Calculated properties

Crystal; Case; Theory; Remark; Core-level Sb 3d5/2 binding energy (from the vacuum level of the adsorbate-free surface, calibrated to one measured line) [eV]
(101) surface of α-cristobalite SiO2 with a single-silanol density of 4.9 nm⁻²; "Sb atom (in ClHSSb; bonded to Cl and S, and to O of the surface) of the adsorbed product of the step O-SbCl2* + H2S → O-SbCl(SH)* + HCl (earlier: SbCl3 binds at O-H and loses Cl as HCl), 0.61 nm⁻² coverage"; PBEsol ΔSCF on r²SCAN+rVV10 geometries; "its lab check passed, but had no case like this; its calibration, in a metal, may not carry over; the product may have lower forms; less sure, as electrons probably drifted into a level that the hole pulls down"; 536.33